isolated Ba⁰–Hg⁰ atom pair, head-on approach along the lowest potential curve found, at the stated c.m. energy
functional: scalar-relativistic CCSD(T)
remark: not checked against measurements
distance of closest approach (at 3000 eV): 0.578 Å

isolated Ar⁰–Ni⁰ atom pair, head-on approach along the lowest potential curve found, at the stated c.m. energy
functional: scalar-relativistic r²SCAN
remark: not checked against measurements
distance of closest approach (at 1000 eV): 0.4945 Å
distance of closest approach (at 3000 eV): 0.3298 Å